Computed values

Q: What does HSE06 hybrid DFT give for $\mathrm{Au_{Ti}}$ in tetragonal strontium titanium trioxide in I4/mcm, No. 140 (charge -2, spin 1/2, about C1 symmetry, nucleus: O with 1 Ti at 1.84 Å, 1 Au at 2.10 Å and 4 Sr at 2.59 to 2.97 Å, 2.1 Å from the atom with the most spin, mean of 4 alike) (remark: this charge is never the stable one; some of the distortion may be the host's own)?
A: The ¹⁷O A$_{iso}$ is -80.0 MHz, the ¹⁷O anisotropic HFCC A$_{aniso}$ (A∥ = A$_{iso}$ + 2A_aniso) is -13.8 MHz, the ¹⁷O NQCC is -3.67 MHz, the EFG asymmetry (V$_{xx}$ − V$_{yy}$)/V$_{zz}$ is 0.08, the net unpaired spin inside the atomic Voronoi polyhedron is 0.086 electrons and the s-orbital spin population in the atom's PAW sphere is 0.009 electrons.

Q: What does HSE06 hybrid DFT give for the $\mathrm{Nb_{Zr}}$–$\mathrm{F_{i}}$ complex in m-zirconium(IV) oxide (charge -2, spin 1, about C1 symmetry, nucleus: O with 3 Zr at 2.15 to 2.26 Å and 1 Nb at 2.18 Å, 2.18 Å from the atom with the most spin)?
A: The ¹⁷O A$_{iso}$ is 0.93 MHz, the ¹⁷O anisotropic HFCC A$_{aniso}$ (A∥ = A$_{iso}$ + 2A_aniso) is 2.09 MHz, the ¹⁷O NQCC is 0.97 MHz, the EFG asymmetry (V$_{xx}$ − V$_{yy}$)/V$_{zz}$ is 0.86, the net unpaired spin inside the atomic Voronoi polyhedron is 0.065 electrons and the spin-up minus spin-down p occupation in the atom's PAW sphere is 0.012 electrons.

Task: estimate the HSE06 hybrid DFT result for the $\mathrm{Hf_{Al}}$–$\mathrm{Si_{Al}}$ complex in alpha-aluminum(III) oxide (charge +1, spin 1/2, about C3 symmetry, nucleus: O with 2 Al at 1.80 to 1.81 Å and 1 Hf at 2.04 Å, 2.39 Å from the atom with the most spin, mean of 3 alike) (remark: this charge is never the stable one).
Answer: ¹⁷O A$_{iso}$ -64.2 MHz, ¹⁷O anisotropic HFCC A$_{aniso}$ (A∥ = A$_{iso}$ + 2A_aniso) -17.0 MHz, ¹⁷O NQCC -2.65 MHz, EFG asymmetry (V$_{xx}$ − V$_{yy}$)/V$_{zz}$ 0.67, net unpaired spin inside the atomic Voronoi polyhedron 0.112 electrons and s-orbital spin population in the atom's PAW sphere 0.007 electrons

Task: estimate the DD-PBE0 on HSE06 geometries result for the $\mathrm{Mg_{Hf}}$–$\mathrm{Ti_{Hf}}$ complex in baddeleyite-type hafnium(IV) oxide (charge -1, spin 1/2, about C1 symmetry, nucleus: O with 1 Mg at 2.16 Å and 2 Hf at 2.17 to 2.23 Å, with the most spin) (remark: this charge is never the stable one).
Answer: ¹⁷O A$_{iso}$ -42.3 MHz, ¹⁷O anisotropic HFCC A$_{aniso}$ (A∥ = A$_{iso}$ + 2A_aniso) -124 MHz, ¹⁷O NQCC -14.5 MHz and net unpaired spin inside the atomic Voronoi polyhedron 0.837 electrons

Q: What does r2SCAN on HSE06 geometries give for the $\mathrm{C_{O}}$–$\mathrm{F_{O}}$ complex in ordered Hf$_{0.5}$Zr$_{0.5}$O$_2$ in Pc, No. 7 (polar orthorhombic phase, Hf and Zr in alternate (001) planes, charge 0, spin 1/2, on the O site with 1 Hf and 2 Zr at a mean 2.11 Å and the O site with 2 Hf and 2 Zr at a mean 2.19 Å, about C1 symmetry, nucleus: O with 2 Hf at 2.12 to 2.23 Å and 2 Zr at 2.15 to 2.27 Å, 2.55 Å from the atom with the most spin) (remark: this charge is never the stable one; in a test radical the isotropic part was over 25% off the all-electron value)?
A: The ¹⁷O A$_{iso}$ is -25.9 MHz and the ¹⁷O anisotropic HFCC A$_{aniso}$ (A∥ = A$_{iso}$ + 2A_aniso) is -8.80 MHz.

Task: estimate the r2SCAN on HSE06 geometries result for the $\mathrm{F_{O}}$–$\mathrm{Fe_{Ga}}$ complex in monoclinic gallium sesquioxide (charge +1, spin 5/2, on the O site with 3 Ga at a mean 1.91 Å and the Ga site with 6 O at a mean 2.00 Å, about C1 symmetry, nucleus: O with 3 Ga at 1.87 to 2.12 Å and 1 Fe at 1.98 Å, 1.98 Å from the atom with the most spin) (remark: in a test radical the isotropic part was over 25% off the all-electron value).
Answer: ¹⁷O A$_{iso}$ -14.6 MHz and ¹⁷O anisotropic HFCC A$_{aniso}$ (A∥ = A$_{iso}$ + 2A_aniso) -3.72 MHz

Q: What does DD-PBE0 on HSE06 geometries give for N on O's site next to a vacancy of Mg in MgO in Fm-3m (charge -1, spin 1, about C2v symmetry, nucleus: O with 6 Mg at 2.09 to 2.11 Å, 3.01 Å from the atom with the most spin, mean of 2 alike)?
A: The ¹⁷O A$_{iso}$ is 1.38 MHz, the ¹⁷O anisotropic HFCC A$_{aniso}$ (A∥ = A$_{iso}$ + 2A_aniso) is -0.13 MHz and the net unpaired spin inside the atomic Voronoi polyhedron is -0.003 electrons.

Q: What does DD-PBE0 on HSE06 geometries give for the $\mathrm{Al_{Si}}$–$\mathrm{Zr_{Si}}$ complex in alpha-quartz silicon(IV) oxide (charge 0, spin 1/2, about C1 symmetry, nucleus: O with 2 Si at 1.61 to 1.62 Å, 4.75 Å from the atom with the most spin) (remark: HSE06, which gave the structure, may spread the hole too far)?
A: The ¹⁷O A$_{iso}$ is -0.50 MHz, the ¹⁷O anisotropic HFCC A$_{aniso}$ (A∥ = A$_{iso}$ + 2A_aniso) is -1.88 MHz, the ¹⁷O NQCC is -5.29 MHz and the net unpaired spin inside the atomic Voronoi polyhedron is 0.009 electrons.

Task: estimate the PBEsol on HSE06 geometries result for $\mathrm{Zn_{Ge}}$ in rutile germanium(IV) oxide (charge +1, spin 3/2, about C2h symmetry, nucleus: O with 2 Ge at 1.86 Å and 1 Zn at 1.95 Å, 2.84 Å from the atom with the most spin, mean of 2 alike) (remark: another electronic state than HSE06's; not a gapped ground state in this method).
Answer: ¹⁷O A$_{iso}$ -6.11 MHz, ¹⁷O anisotropic HFCC A$_{aniso}$ (A∥ = A$_{iso}$ + 2A_aniso) -3.16 MHz, ¹⁷O NQCC 7.13 MHz and net unpaired spin inside the atomic Voronoi polyhedron 0.112 electrons

Q: What does HSE06 hybrid DFT give for the $\mathrm{Ge_{Y}}$–$\mathrm{O_{i}}$ complex in cubic yttrium sesquioxide (charge 0, spin 1/2, on the Y site with 6 O at a mean 2.28 Å, about C1 symmetry, nucleus: O with 4 Y at 2.23 to 2.42 Å and 1 O at 2.53 Å, 2.53 Å from the atom with the most spin) (remark: this charge is never the stable one)?
A: The ¹⁷O A$_{iso}$ is -17.6 MHz, the ¹⁷O anisotropic HFCC A$_{aniso}$ (A∥ = A$_{iso}$ + 2A_aniso) is -9.65 MHz, the ¹⁷O NQCC is -1.02 MHz, the EFG asymmetry (V$_{xx}$ − V$_{yy}$)/V$_{zz}$ is 0.69, the net unpaired spin inside the atomic Voronoi polyhedron is 0.053 electrons and the s-orbital spin population in the atom's PAW sphere is 0.003 electrons.

Q: What does HSE06 hybrid DFT give for the $\mathrm{Hf_{In}}$–$\mathrm{V_{In}}$ complex in bixbyite diindium trioxide in Ia$\bar{3}$, No. 206 (charge -1, spin 1/2, on the In site with 6 O at a mean 2.18 Å and the In site with 6 O at a mean 2.19 Å, about C1 symmetry, nucleus: O with 3 In at 2.16 to 2.30 Å, with the most spin) (remark: this charge is never the stable one)?
A: The ¹⁷O A$_{iso}$ is -44.6 MHz, the ¹⁷O anisotropic HFCC A$_{aniso}$ (A∥ = A$_{iso}$ + 2A_aniso) is -129 MHz, the ¹⁷O NQCC is -14.2 MHz, the EFG asymmetry (V$_{xx}$ − V$_{yy}$)/V$_{zz}$ is 0.18, the net unpaired spin inside the atomic Voronoi polyhedron is 0.890 electrons and the s-orbital spin population in the atom's PAW sphere is 0.012 electrons.